Calculated properties

| compound | space group | case | theory | remark | result |
|---|---|---|---|---|---|
| alpha-Al<sub>2</sub>O<sub>3</sub> | - | Si replacing Al adjacent to C replacing Al, charge -1, spin 1/2, about C1 symmetry, nucleus: Al with 6 O at 1.81 to 2.07 Å, 2.82 Å from the atom with the most spin | HSE06 | the isotropic part lacks core polarization | isotropic ²⁷Al HFCC 19.4 MHz; axial part b of the aluminum-27 hyperfine interaction (A∥ = A<sub>iso</sub> + 2b) 1.67 MHz |
| H2O adsorbed on Mo(110) precovered with 4.5 N(CH3)2 per nm² | - | 1.12 nm² cell | RPBE//rev-vdW-DF2 | the same calculation in rev-vdW-DF2 missed its lab check on clean surfaces | energy of adsorption (negative = exothermic) 0.19 eV |
| bilayer of GaSe-type GaInTe2 (Te-In-Ga-Te from the bottom) on GaSe-type GaInTe2 (Te-Ga-In-Te from the bottom) sliding from AbbA BccB to AbbA CaaC stacking | - | stacking listed bottom to top, anions in uppercase | r²SCAN+rVV10 | not checked against measurements | shear-type domain boundary energy (Frenkel-Kontorova) 0.647 eV/nm; energy per unit length of a tensile strain soliton (FK model) 1.062 eV/nm; tensile DW width (FK model) 6.48 nm |
| substitutional Si on the Ru site at the RuAl(110)/Ti(0001) coincidence interface | - | one solute per 1.26 nm² of interface, lattice-matched at 10:18 surface cells with a 5.3° twist, mismatch strain of -2.2% and -4.2% taken up by Ti | RPBE | the same calculation in r2SCAN missed its lab check; an idealized interface, with no sites tried inside the Ti; the conductor would break within itself first | change in ideal work of separation per segregant atom, Rice-Wang thermodynamic model, segregant on the RuAl fracture surface (negative if embrittling) -1.29 eV |
| baddeleyite-type HfO<sub>2</sub> | - | Cu in an interstitial position adjacent to S replacing O, charge +2, spin 1/2, on the O site with 3 Hf at a mean 2.08 Å, about C1 symmetry, nucleus: O with 1 Cu at 1.95 Å and 3 Hf at 2.14 to 2.18 Å, 1.95 Å from the atom with the most spin | PBEsol on HSE06 geometries | - | isotropic ¹⁷O HFCC -24.2 MHz; ¹⁷O anisotropic HFCC A<sub>aniso</sub> (A∥ = A<sub>iso</sub> + 2A_aniso) -15.5 MHz; C<sub>Q</sub>(¹⁷O) -3.24 MHz; spin density integrated over the atom's Voronoi cell 0.093 electrons |
| the reaction CH2CC(O)O* + O* → CHCC(O)O* + OH* on Ir(100) | - | - | rev-vdW-DF2 | not checked against measurements | ΔE of reaction with adsorbates at infinite separation -0.21 eV |
| single Nb adatom on suspended single-layer 1H-MoS<sub>2</sub> in which one vertical S pair is replaced by O | - | - | HSE06+rVV10 on r²SCAN+rVV10 geometries | not checked against measurements; a trap on the path costs more to leave | out-of-plane migration barrier through the layer from the landing site 1.60 eV |
| initially bare α-quartz SiO2(0001), closed by siloxane bridges, then modified (added HCl: 0.7 per nm²) | - | recoil ejection of SiCl from the surface, kick along the outward normal to the group SiCl as a whole, which has 3 Si-O bonds to the surface and whose Si lies 1.94 Å below the highest atom, 1.44 nm² cell at 0 K | r²SCAN molecular dynamics | not checked against measurements; a weaker kick already tears the group apart; the threshold for a recoil of one of its atoms alone could be quite different | threshold energy for recoil ejection 35.6 eV; threshold recoil energy normalized to the frozen-atom removal energy 2.28 |
| bare Ru(0001) | - | band of the symmetric Ru-F stretch of F bonded to three Ru (one mode per cell) at the reacting site before the step F* + SiF3* → SiF4 (earlier: SiF4 dissociates at its bond to F), 1.0 nm² cell | r²SCAN+rVV10 | - | average bond length for the stretching mode 2.247 angstrom; Cartesian force constant of the bonded pair projected onto the bond axis 2.1 eV/Å² |
| CuAu-I ordered InGaAs2 | P-4m2 | Au on Ga's site, net spin 0 μB at charge 0 and 1 μB at charge -1 | HISS | the spin is unsure; such values missed their lab check | photon energy of vertical emission on electron capture at charge 0, if radiative 0.50 eV; vertical photoionisation energy for electron release from charge state -1 0.69 eV; E<sub>em</sub>^vert (h⁺ capture, initial q = -1) 0.26 eV; vertical photoionization energy for hole emission from charge state 0 0.45 eV |
| O<sub>2</sub> over fluorinated c-Y<sub>2</sub>O<sub>3</sub>(111) (bixbyite, 9.3 F per nm²) | - | 0.52 intact molecules per nm² | r²SCAN+rVV10 | one of several forms of this termination | slab deformation energy 0.01 eV; energy cost of distorting the adsorbate from its free geometry to its adsorbed geometry 0.00 eV; interaction energy of adsorbate and substrate frozen in their adsorbed geometries -0.21 eV; non-local van der Waals contribution to the adsorption energy -0.09 eV; zero-point vibrational energy difference upon adsorption 0.02 eV; maximum adsorbate vibrational wavenumber (harmonic approximation) 1620 cm-1 |
| rhombohedral LaAlO<sub>3</sub> | - | interstitial As diffusion, path: the lowest for long-range travel, charge -1 | r2SCAN | rough, as the host's stress is far from linear; depends on the cell's size; a rival form or path lies close; not checked against measurements | ΔP<sub>min</sub>, lowest principal value of the transition-state elastic dipole tensor less the orientational average of the ground-state one (P > 0 for expansion) 1.5 eV; second-largest eigenvalue of the migration dipole tensor P<sub>sad</sub> − ⟨P<sub>gs</sub>⟩, ground state averaged over its orientations, positive sign for dilation 12.7 eV; largest principal value of the saddle-point elastic dipole tensor relative to the orientationally averaged ground-state dipole tensor (positive for lattice expansion) 14.1 eV |
| the gas-phase dissociative electron attachment e⁻ + SeMe(OSiMe3) → Se(OSiMe3)⁻ + CH3 | - | - | ωB97M-V//ωB97X-D3(BJ) | not checked against measurements | thermodynamic threshold (T = 0 K) 0.54 eV |
| a-InGaO (In:Ga = 2:1) | - | O atom (neighbours In at 2.10 Å (which has 5 O), In at 2.11 Å (6 O), In at 2.15 Å (6 O); 3.66 Å from the defect) at interstitial H (charge -1; as H on metal; nearest metals Ga at 1.7 Å, In at 1.9 Å, In at 2.9 Å, In at 3.2 Å and Ga at 3.6 Å) | r²SCAN ΔSCF | not checked against measurements; a learned potential made the glass; usually not the lowest form at this charge; without the cell's charged background, about 0.2 eV higher per unit of positive charge | O 1s XPS binding energy shift vs. the mean over O atoms in the defect-free film -0.30 eV |
| the reaction SiH4* → SiH3* + H* on Rh(111) precovered with 11.9 F per nm² | - | 1.01 nm² cell | harmonic transition-state theory on optB88-vdW//rev-vdW-DF2 | the same calculation in rev-vdW-DF2 missed its lab check on clean surfaces' barriers; an adsorbed state may be short-lived | log10 of the site-normalized backward rate constant in s⁻¹ at unit coverages, 300 °C 11.8 |
| reaction GaCl<sub>2</sub>(NC<sub>4</sub>H<sub>8</sub>)(g) + e⁻ → GaCl<sub>2</sub>⁻(g) + NC<sub>4</sub>H<sub>8</sub>(g) | - | ligand: pyrrolidino | CCSD(T)//ωB97X-D3(BJ) | not checked against measurements | thermodynamic threshold (T = 0 K) 0.19 eV |
| amorphous In-Ga oxide (In:Ga = 1:2) | - | O atom (neighbours Ga at 1.84 Å (which has 5 O), Ga at 1.85 Å (4 O), In at 2.15 Å (6 O)), defect-free, quenched sample 7 | r2SCAN | not checked against measurements; a learned potential made the glass | initial-state O 1s core-level shift (CLS) from the mean O binding energy in the defect-free film -0.01 eV |
| a-InGaO (In:Ga = 1:5) | - | O atom (neighbours Ga at 1.81 Å (which has 4 O), Ga at 2.03 Å (6 O), Ga at 2.05 Å (5 O), Ga at 2.19 Å (5 O); 2.34 Å from the defect) at an O vacancy (charge +2; the missing O was bonded to 3 Ga; nearest metals Ga at 2.1 Å, Ga at 2.5 Å, Ga at 2.8 Å, Ga at 3.1 Å and Ga at 3.2 Å) | r2SCAN | not checked against measurements; a learned potential made the glass; without the cell's charged background, about 0.2 eV higher per unit of positive charge; with the core hole its sign may differ | initial-state O 1s core-level shift (CLS) from the mean O binding energy in the defect-free film 0.44 eV; initial-state chemical shift of the O 1s XPS binding energy from the same atom's defect-free value 0.44 eV |
| beta-Ga<sub>2</sub>O<sub>3</sub> | - | H in an interstitial position adjacent to N replacing O, O site in a shell of 3 Ga, mean radius 1.91 Å, charge states +3 and +2 with net moments of 1 μB and 0 μB respectively, the +2 state being metastable | HSE06 | the pair isn't bound at some charges; such values missed their lab check | Franck–Condon shift d<sub>FC</sub> in charge state +3, from the geometry of charge state +2 1.83 eV; electron–phonon coupling strength (Huang–Rhys factor) in charge state +3, from the geometry of charge state +2 56; accepting-mode phonon energy ħΩ for charge state +3, along the +3/+2 configuration coordinate 29 meV; Franck–Condon shift d<sub>FC</sub> in charge state +2, from the geometry of charge state +3 1.51 eV; electron–phonon coupling strength (Huang–Rhys factor) in charge state +2, from the geometry of charge state +3 50; accepting-mode phonon energy ħΩ for charge state +2, along the +3/+2 configuration coordinate 26 meV |
| a-InZnO (In:Zn = 1:3) | - | O atom (bonded to 4 Zn at 1.93 to 1.99 Å), defect-free quenched configuration #6 | LAK on r²SCAN geometries | such values missed their lab check; a learned potential made the glass | ¹⁷O quadrupolar coupling constant C_Q -1.59 MHz |
| amorphous In-Ga-Zn oxide (In:Ga:Zn = 10:1:1) | - | O atom (neighbours In at 2.05 Å (which has 5 O), In at 2.07 Å (6 O), In at 2.13 Å (6 O); 3.35 Å from the defect) at an O vacancy holding one H (charge +1; as H on metal; the missing O was bonded to 2 In and 1 Ga; nearest metals Ga at 2.0 Å, In at 2.3 Å, In at 2.7 Å, Zn at 3.7 Å and Ga at 3.8 Å) | HSE06 on r²SCAN geometries | such values missed their lab check; a learned potential made the glass | ¹⁷O quadrupolar coupling constant C_Q 6.05 MHz; quadrupolar asymmetry parameter η<sub>Q</sub> 0.45 |
| the reaction CH3C(CH2)CH2* → tmm* + H* on Al-terminated NiAl(100) | - | tmm: trimethylenemethane | optB88-vdW//rev-vdW-DF2 | the same calculation in rev-vdW-DF2 missed its lab check | activation energy from the adsorbed reactant 0.82 eV |
| bare Ge(100), with buckled dimers (p(2×2)) | - | Sn atom (bonded to 4 N) of intact adsorbed Sn(NMe2)4, coverage 0.78 per nm² | r²SCAN on r²SCAN+rVV10 geometries | at best metastable, as a reacted form is lower; less sure, as electrons probably drifted into a level that the hole pulls down | Bader atomic charge q(Sn) in the core-hole final state, hole charge counted 1.85 e; change in adsorbate Bader electron population from the ground state to the core-hole state (overestimates electron transfer) 0.81 |
| freestanding Hf<sub>0.5</sub>Zr<sub>0.5</sub>O<sub>2</sub> membrane with (110) faces and 6 cation layers, derived from the tetragonal P42/nmc polymorph | - | indices on the 3.6×3.6×5.2 Å cell, Hf/Zr in alternate planes, per face and 26 Å² cell 1 × (3 O swapped for 2 N) | r²SCAN on r²SCAN+rVV10 geometries | not checked against measurements; the bare film is only metastable; it may have no barrier to the lower form; only metastable | oxygen-to-nitrogen exchange reaction energy of the bare film with NH<sub>3</sub>, evolving H<sub>2</sub>O, per 3 O replaced by 2 N (negative when favoured) 5.160 eV |